First-principles data

With r²SCAN-D4//ωB97X-D3(BJ), we obtain for the gas-phase dissociative ionization e⁻ + ZrCpCl3 → ZrCpCl2 + Cl⁺ + 2 e⁻ (remark: not checked against measurements) a 0 K thermochemical threshold energy of 17.78 eV.
Calculations on the gas-phase dissociative electron attachment e⁻ + Fe(CO)3(CNMe) → Fe(CO)3⁻ + CNMe (CNMe: methyl isocyanide) with r²SCAN-D4//ωB97X-D3(BJ) (remark: not checked against measurements; a ground state's spin is unsure) yield a 0 K thermochemical threshold energy of -0.08 eV.
With CCSD(T)//ωB97X-D3(BJ), we obtain for the electron-induced loss of a singly charged bromine cation from gas-phase RhClBr leaving neutral RhCl and 2 free electrons (remark: not checked against measurements) a 0 K thermochemical threshold energy of 14.31 eV.
With PBE0-D3(BJ)//ωB97X-D3(BJ), we obtain for the gas-phase dissociative ionization e⁻ + GaCl(OMe) → Ga(OMe)⁺ + Cl + 2 e⁻ (remark: not checked against measurements) a 0 K thermochemical threshold energy of 11.07 eV.